DFT-r2SCAN run on RuIrO4 [Cmmm] finished: unscreened Drude plasma energy = 2.48 eV, smallest eigenvalue of the unscreened plasma frequency tensor = 1.99 eV, first (lowest) plasmon energy = 8.67 eV, plasmonic quality factor −ε1/ε2 at 633 nm = 0.29, αs (opaque sample) = 56 %, visible transmittance T_vis at a film thickness of 10 nm = 71 %
r²SCAN+rVV10 run on Ni2Al2Se5 [#164] finished: bulk modulus B0 = 44 GPa